When substitutional gold on the indium site (Au<sub>In</sub>) in cubic InAs (F-43m) (neutral, 2 unpaired electrons) is calculated with GGA-PBEsol (remark: from a small supercell, whose images affect the defect strongly), the distance between Au and its 4 nearest As neighbours is 2.52 Å. When an ordered monolayer of the sulfonic acid C8H18O3S (R-SO3H → RSO3* + ½ H2, R = octyl) on bare NiAl(110) is calculated with BEEF-vdW on rev-vdW-DF2 geometries (remark: not checked against measurements; a small difference, which magnifies errors), the ΔE per added molecule (3.46 → 4.33 molecules/nm², ΔE < 0 favorable) is -2.1 eV. We ran harmonic transition-state theory on rev-vdW-DF2 on dissociation of adsorbed Ir(hfac)(CO)<sub>2</sub> into adsorbed Ir(CF<sub>3</sub>C(O)CC(CF<sub>3</sub>)O)(CO)<sub>2</sub> and adsorbed H on Ir(211) carrying 2.2 preadsorbed Si atoms per nm² (1.82 nm² cell, hfac: hexafluoroacetylacetonate) (remark: this method missed its lab check on clean surfaces' barriers; may be too fast, as any rise to the separated fragments isn't counted) and found that its log10 of the forward rate constant in s⁻¹ at 200 °C is 7.4, its log10 of the forward rate constant in s⁻¹ at 300 °C is 8.5, its log10 of the forward rate constant in s⁻¹ at 400 °C is 9.3 and its log10 of the probability of reaction per surface impingement from the gas at 300 °C is 0.0. We ran TASK on silicon substituted for carbon near the interface of Al<sub>2</sub>O<sub>3</sub> with the (0001) face of 4H-SiC (0.5 Å into the 4H-SiC from interface 2, the C face, (000-1), of 4H-SiC against Al2O3, at a site bonded to 1 O + 3 Si) (remark: one site in one model; shallow levels aren't counted; involves a charge that breaks a bond of the interface's own) and found that its stable charge state in the p-type limit (E<sub>F</sub> at the top of the 4H-SiC valence band) is 1 e and its stable charge state at the CBM of 4H-SiC is -2 e. We ran HSE06//r2SCAN+rVV10 on the reaction HF(g) → HF(surface, split or whole) on fluorinated monoclinic HfO<sub>2</sub>(001) with 7.6 bridging F/nm², after adsorption of 1.9 HF/nm² (1.05 nm² cell) (remark: not checked against measurements; the starting surface has a lower form) and found that its mean ΔE<sub>rxn</sub> from zero up to this coverage is -1.49 eV and its mean energy change of the reaction on going from 0.9 nm⁻² to this coverage is -1.59 eV. When a native tellurium interstitial (Te<sub>i</sub>) in cubic CdTe (net spin 1 μB at charge +1 and 0 μB at charge 0) is calculated with DD-r2SCAN (remark: such values missed their lab check), the relaxation energy in charge state +1, from the equilibrium geometry of charge state 0 is 0.24 eV, the Huang-Rhys parameter for charge state +1, from the relaxed geometry of charge state 0 is 46, the effective phonon frequency ħΩ for charge state +1 in the +1/0 configuration coordinate diagram is 5 meV, the relaxation energy in charge state 0, from the equilibrium geometry of charge state +1 is 0.29 eV, the Huang-Rhys parameter for charge state 0, from the relaxed geometry of charge state +1 is 38 and the effective phonon frequency ħΩ for charge state 0 in the +1/0 configuration coordinate diagram is 7 meV. We ran HSE06 ΔSCF on r2SCAN geometries on a Zn atom (with a share of the trapped electrons; neighbours O at 1.95, 2.10 and 2.12 Å; nearest metal Zn at 2.51 Å; 2.79 Å from the defect) at interstitial H (charge -1; as a hydroxyl; nearest metals Zn at 2.4 Å, Zn at 2.4 Å, Zn at 2.5 Å, Ga at 2.6 Å and Zn at 2.8 Å) in amorphous GaZnO_x (Ga/Zn = 1/5) (remark: not checked against measurements; a learned potential made the glass; metals trap two of the electrons, and in HSE06 such forms are almost never as stable as charge +1; without the cell's charged background, about 0.2 eV higher per unit of positive charge) and found that its Zn 2p core-level shift (CLS) from the mean Zn binding energy in the pristine film is -0.05 eV. We ran LAK ΔSCF on r2SCAN geometries on an In atom (neighbours O at 2.10, 2.13, 2.14 and 2.34 Å; H at 1.77 Å; nearest metal Zn at 2.93 Å; 1.77 Å from the defect) at an O vacancy holding one H (charge -1; as H on metal; the missing O was bonded to 2 In, 1 Ga and 1 Zn; nearest metals Ga at 1.6 Å, In at 2.1 Å, In at 2.2 Å, Zn at 2.9 Å and Zn at 3.0 Å) in amorphous multicomponent oxide with In, Ga and Zn cations in a mole ratio of 3:2:1 (remark: not checked against measurements; a learned potential made the glass; it may ionize in a larger cell; metals trap two of the electrons, and in HSE06 such forms are almost never as stable as charge +1; without the cell's charged background, about 0.2 eV higher per unit of positive charge) and found that its In 3d core-level shift (CLS) from the mean In binding energy in the pristine film is -0.40 eV.